DFT results

crystal  symmetry  system  functional  result  measured
Na2CuAs  Cmcm  -  r2SCAN+rVV10  volume per atom 20 A^3/atom  -
copper manganese telluride (Cu₄MnTe₄)  I-42m, no. 121  -  r2SCAN+U  shear modulus of elasticity 21 GPa; modulus of elasticity in tension 57 GPa  -
KScGe₂O₆(22-1) slab  C2/c, no. 15  -  r²SCAN  γ_surf 0.8 J m⁻²  -
Sr3Al2O6  Cm  -  r²SCAN  formation energy -3.1 eV atom⁻¹  Sr3Al2O6 (Pa-3): formation enthalpy -844.79 kcal/mol (298 K)
Ba-Pd-Bi compound BaPd₄Bi₂  I4/mcm, no. 140  (001) surface  r²SCAN  γ_surf 0.8 J m⁻²  -
K₂TeS₂  Cmc2₁, no. 36  -  r2SCAN+rVV10  maximum thickness-mode coupling k_t² for longitudinal bulk acoustic waves 13.4 %; piezoelectric charge coefficient d33 along the direction of its maximum 20.1 pC/N; highest longitudinal piezoelectric stress constant 0.83 C m⁻²; highest e31,f of a substrate-clamped film 0.39 C m⁻²; maximum longitudinal piezoelectric voltage coefficient 166.8 mV m/N; (e31,f²/ε)_max 1.5 GPa  -
Ba4Se3S  I4/mmm  -  G0W0 from r2SCAN (with r2SCAN's spin-orbit coupling added)  calculated Eg^dir (G0W0+SOC) 3.51 eV; calculated minimum direct gap minus fundamental gap from G0W0 with spin-orbit coupling 0.00 eV  -
strontium copper silicide (SrCu₂Si₂)  I4/mmm, no. 139  -  r²SCAN  crystal density 5.22 g cm⁻³; ΔE vs. competing phases 17 meV/atom; atomization energy per atom 4.16 eV atom⁻¹; electronic DOS g(EF) 0.31 per eV per atom  -
copper zinc germanide (Cu₅Zn₂Ge)  I4/mmm, no. 139  -  r²SCAN  net magnetic moment μ 0.0 μB per atom  -
CaRu2As2  I4/mmm  -  G0W0 from r2SCAN  hot-electron lifetime at 2 eV (G0W0) 6.3 fs; hot-electron inelastic mean free path at 2 eV calculated with G0W0 4.0 nm; hot-electron inelastic mean free path at 5 eV calculated with G0W0 0.92 nm; G0W0 hole lifetime at 2 eV 4.9 fs; hole IMFP at 2 eV (G0W0) 1.5 nm  -
copper gallium telluride (CuGa₅Te₈)  P-42m, no. 111  -  AMSET without the carriers' screening of phonons (r2SCAN's bands fitted to HSE06's, with spin-orbit coupling)  relative contribution of polar optical phonons to hole scattering in the pure crystal at 600 K 90 %; p-type power factor anisotropy at 600 K (AMSET, best-axis peak over worst-axis value at the same doping) 392.7; maximum p-type power factor along the best axis at 600 K from AMSET 45.5 μW/(cm K²); hole conductivity σp from AMSET (10¹⁹ holes/cm³, 600 K) 51 S/cm; μp from AMSET at 600 K and 10¹⁹ holes/cm³ 32 cm²/(V s)  -
LiSbO₃  R3c, no. 161  -  r²SCAN  maximum directional lattice thermal conductivity at room temperature from the Boltzmann transport equation with r2SCAN 22.38 W/(m·K)  -